hafnium lanthanum zirconium oxide glass (Hf0.46La0.39Zr0.15O1.805) by r2SCAN+rVV10 (remark: a learned potential made the glass) → cv (harmonic, 500 K) 0.356 kJ/(kg K), cv (harmonic, 600 K) 0.366 kJ/(kg K)
aluminum lithium silicon oxide glass (Al0.59Li0.34Si0.07O1.195) by r2SCAN+rVV10 (remark: a learned potential made the glass) → cv (harmonic, 100 K) 0.289 kJ/(kg K), cv (harmonic, 150 K) 0.491 kJ/(kg K), cv (harmonic, 200 K) 0.664 kJ/(kg K), cv (harmonic, 250 K) 0.805 kJ/(kg K), cv (harmonic, 300 K) 0.915 kJ/(kg K), cv (harmonic, 400 K) 1.07 kJ/(kg K)
calcium aluminum silicon oxide glass (Ca0.36Al0.33Si0.31O1.475) by r2SCAN+rVV10 (remark: a learned potential made the glass) → cv (harmonic, 500 K) 0.930 kJ/(kg K), cv (harmonic, 600 K) 0.976 kJ/(kg K)
SiCaON glass (27.9 at.% Si, 10.8 at.% Ca, 50.9 at.% O and 10.4 at.% N) by r2SCAN+rVV10 (remark: a learned potential made the glass) → cv (harmonic, 100 K) 0.268 kJ/(kg K), cv (harmonic, 150 K) 0.418 kJ/(kg K), cv (harmonic, 200 K) 0.541 kJ/(kg K), cv (harmonic, 250 K) 0.641 kJ/(kg K), cv (harmonic, 300 K) 0.723 kJ/(kg K), cv (harmonic, 400 K) 0.845 kJ/(kg K)
AlMgON glass (23.8 at.% Al, 21.1 at.% Mg, 51.2 at.% O and 3.9 at.% N) by r2SCAN+rVV10 (remark: a learned potential made the glass) → cv (harmonic, 100 K) 0.252 kJ/(kg K), cv (harmonic, 150 K) 0.442 kJ/(kg K), cv (harmonic, 200 K) 0.605 kJ/(kg K), cv (harmonic, 250 K) 0.735 kJ/(kg K), cv (harmonic, 300 K) 0.834 kJ/(kg K), cv (harmonic, 400 K) 0.968 kJ/(kg K)
Te-Se-Ge glass (29 at.% Se and 21 at.% Ge, balance Te) by r2SCAN+rVV10 (remark: a learned potential made the glass) → cv (harmonic, 500 K) 0.241 kJ/(kg K), cv (harmonic, 600 K) 0.242 kJ/(kg K)
niobium silicon oxide glass (Nb0.87Si0.13O2.435) by r2SCAN+rVV10 (remark: a learned potential made the glass; the cells have voids) → cv (harmonic, 100 K) 0.206 kJ/(kg K), cv (harmonic, 150 K) 0.311 kJ/(kg K), cv (harmonic, 200 K) 0.392 kJ/(kg K), cv (harmonic, 250 K) 0.454 kJ/(kg K), cv (harmonic, 300 K) 0.501 kJ/(kg K), cv (harmonic, 400 K) 0.564 kJ/(kg K)
hafnium tantalum barium oxide glass (Hf0.61Ta0.31Ba0.08O2.075) by r2SCAN+rVV10 (remark: a learned potential made the glass) → cv (harmonic, 100 K) 0.121 kJ/(kg K), cv (harmonic, 150 K) 0.176 kJ/(kg K), cv (harmonic, 200 K) 0.219 kJ/(kg K), cv (harmonic, 250 K) 0.252 kJ/(kg K), cv (harmonic, 300 K) 0.276 kJ/(kg K), cv (harmonic, 400 K) 0.308 kJ/(kg K)
ZTO glass (Zn:Sn = 79:21) by r2SCAN+rVV10 (remark: a learned potential made the glass) → cv (harmonic, 500 K) 0.524 kJ/(kg K), cv (harmonic, 600 K) 0.538 kJ/(kg K)
glassy Fe-Co-B (15 at.% Co and 12 at.% B, balance Fe) by r2SCAN (remark: a learned potential made the glass; some cells are partly ordered) → cv (harmonic, 100 K) 0.229 kJ/(kg K), cv (harmonic, 150 K) 0.325 kJ/(kg K), cv (harmonic, 200 K) 0.379 kJ/(kg K), cv (harmonic, 250 K) 0.412 kJ/(kg K), cv (harmonic, 300 K) 0.433 kJ/(kg K), cv (harmonic, 400 K) 0.456 kJ/(kg K)
hafnium silicon aluminum oxide glass (Hf0.76Si0.17Al0.07O1.965) by r2SCAN+rVV10 (remark: a learned potential made the glass) → cv (harmonic, 100 K) 0.126 kJ/(kg K), cv (harmonic, 150 K) 0.189 kJ/(kg K), cv (harmonic, 200 K) 0.239 kJ/(kg K), cv (harmonic, 250 K) 0.278 kJ/(kg K), cv (harmonic, 300 K) 0.307 kJ/(kg K), cv (harmonic, 400 K) 0.347 kJ/(kg K)
Nb-doped Ta2O5 glass (14 cation % Nb) by r2SCAN+rVV10 (remark: a learned potential made the glass) → cv (harmonic, 500 K) 0.368 kJ/(kg K), cv (harmonic, 600 K) 0.381 kJ/(kg K)